First-principles data

Crystal & Space group & System & Functional & Formation energy [eV] \\
\hline
Ti2Nb3CN4 & P-6m2 & neutral Ti vacancy, 40-atom cell, from the pure elements & PET-OMat-S (machine-learned potential) & 3.79 \\
IrPt2S6 & C2/m & neutral Pt vacancy, 27-atom cell, from the pure elements & rVV10 & 2.96 \\